DFT results

Q: What does r2SCAN give for MgPtZn in F-43m (remark: doubtful)?
A: The D(E) averaged from about 0.4 eV below to about 0.4 eV above EF is 0.327 states/eV per atom, the Hill shear modulus is 21.15 GPa, the Young's modulus E in the Hill approximation is 59.03 GPa, the C44 is 19.23 GPa, the Poisson's ratio from the Hill-averaged bulk and shear moduli is 0.396 and the aggregate compressional wave velocity VP is 3.785 km s⁻¹.

Task: estimate the GW (G₀W₀@r²SCAN) result for V substituting for Hf in La2Hf3O9 in I23 (1 in 6).
Answer: computed max. energy gap near EF 2.265 eV and computed HOMO-LUMO gap 1.999 eV

Q: What does HSE06 give for Sc2LiAl2 in P4/mbm?
A: The D(E) averaged from about 0.4 eV below to about 0.4 eV above EF is 0.562 states/eV per atom.

Task: estimate the PBEsol result for the (100) surface of ScRhPtIn in I-4m2 (12.8 Å film).
Answer: surface energy 1.7 J m-2

Q: What does LDA give for a neutral lithium interstitial (Li_i) in SiSn in Fmmm (48-atom simulation cell, Si-rich chemical potentials) (remark: doubtful: it includes the strain energy of another functional's geometry)?
A: The formation enthalpy is -0.5 eV.

Task: estimate the PBEsol result for a (11-20)-oriented Ti4GaC2As surface in P-6m2 (6.2 Å thick film).
Answer: work function 3.6 eV

Q: What does r2SCAN give for a neutral missing nitrogen atom (VN) (next to 2 Al and 2 Ga) in Ga3AlN2As2 in Pm (relative to the pure elements, supercell of 32 atoms)?
A: The formation enthalpy is 1.1 eV.

Task: estimate the PBEsol+DMFT result for a (110)-oriented CoPtNi2Al2 surface in P4mm (6.0 Å thick film).
Answer: long-time d-shell moment in the paramagnet (maximum over sites) 0.942 μB, maximum equal-time d-shell moment 1.591 μB and mass enhancement factor 2.006

Q: What does HISS give for a (100)-oriented Cu2CdSiS4 surface in I-42m (8.1 Å thick film)?
A: The computed band-gap energy is 1.7 eV.
Measurements on bulk Cu2CdSiS4 (orthorhombic, Pmn21) find a band gap of 2.45 eV.

Q: What does BEEF-vdW give for the (110) surface of AgCu5 in P4/mmm (3.7 Å film)?
A: The D(E) averaged from about 0.2 eV below to about 0.2 eV above EF is 0.295 states/eV per atom.

Q: What does PBEsol give for a (110)-oriented HfNH surface in F-43m (10.4 Å thick film)?
A: The electron affinity χ is 2.7 eV.

Task: estimate the HSE12 result for a (010)-oriented Sr2GaSbP surface in P21/m (4.4 Å thick film) (remark: doubtful: this k-mesh is coarse for a metal).
Answer: electron affinity χ 3.3 eV

Task: estimate the PET-OMat-S (machine-learned potential) result for TiIr8 in I4/mmm.
Answer: C44 223.6 GPa, Poisson's ratio from the Hill-averaged bulk and shear moduli 0.257, aggregate compressional wave velocity VP 5.199 km s⁻¹, polycrystalline transverse sound velocity 2.975 km s⁻¹ and elastic Debye temperature θD 402.7 K

Task: estimate the r2SCAN result for molybdenum replacing cadmium (MoCd) in CdAs2 (cadmium diarsenide) in I4122 (on 1 of 16 sublattice sites).
Answer: lattice parameter a 8.049 angstrom, length of lattice vector c 4.699 angstrom, mean dopant-site bond length (CN = 4) 2.653 angstrom and volume change per atom -0.276 %

Task: estimate the r2SCAN result for a neutral P-on-Al antisite (next to 4 P) in InAl3P2As2 in P3m1 (32-atom cell).
Answer: computed max. energy gap near EF 0.237 eV and computed HOMO-LUMO gap 0.237 eV

Task: estimate the r²SCANh result for tin replacing germanium (SnGe) in NaGeSbO5 in C2/c (on 1 of 6 sublattice sites).
Answer: computed max. energy gap near EF 3.726 eV and computed HOMO-LUMO gap 3.726 eV